First-principles data

1. MnPd4Ag (P4/mmm), double counting: fixed, bands: r2scan, kelvin: 600: r2SCAN+DMFT at 600 K with a fixed double counting DMFT magnetic-ion character of the band-edge states (lesser of the two edge values, 0 if there is no gap or a broad band defines it) 0.00 %, average long-lived magnetic moment of the Mn atoms from DMFT 4.10 μ_B
2. Ba₈Sc₂Cr₄Hf₅Ge₂V₂O₂₀ (P4/mmm, no. 123), double counting: following, bands: pbesol, kelvin: 600: PBEsol+DMFT at 600 K DMFT magnetic-ion character of the band-edge states (lesser of the two edge values, 0 if there is no gap or a broad band defines it) 0.00 %
3. CrRu4Ga2Al (R-3m): PBEsol+DMFT at 600 K with a fixed double counting DMFT magnetic-ion character of the band-edge states (lesser of the two edge values, 0 if there is no gap or a broad band defines it) 0.00 %
4. VMn₄H₅ (I4/m, no. 87), double counting: fixed, bands: r2scan, kelvin: 600: r2SCAN+DMFT at 600 K with a fixed double counting DMFT magnetic-ion character of the band-edge states (lesser of the two edge values, 0 if there is no gap or a broad band defines it) 0.00 %
5. V₅CrGa₃N₃ (P3m1, no. 156): r2SCAN+DMFT at 600 K DMFT magnetic-ion character of the band-edge states (lesser of the two edge values, 0 if there is no gap or a broad band defines it) 0.00 %
6. Ru₂O₅ (C2/c, no. 15), double counting: following, bands: pbesol, kelvin: 600: PBEsol+DMFT at 600 K DMFT magnetic-ion character of the band-edge states (lesser of the two edge values, 0 if there is no gap or a broad band defines it) 0.00 %
7. Th₅Fe₄OsC₅H₅ (P4₂/m, no. 84), double counting: fixed, bands: r2scan, kelvin: 600: r2SCAN+DMFT at 600 K with a fixed double counting DMFT magnetic-ion character of the band-edge states (lesser of the two edge values, 0 if there is no gap or a broad band defines it) 0.00 %
8. Fe₇Rh₄Ga (P3̄m1, no. 164), double counting: fixed, bands: pbesol, kelvin: 600: PBEsol+DMFT at 600 K with a fixed double counting DMFT magnetic-ion character of the band-edge states (lesser of the two edge values, 0 if there is no gap or a broad band defines it) 0.00 %, average long-lived magnetic moment of the Fe atoms from DMFT 2.44 μ_B